## ordered SnSe<sub>1.25</sub>S<sub>0.75</sub> [Cm]
mBEEF results
energy of mixing from SnS2 and SnSe2 in the Fd-3m structure: 4.596 meV/atom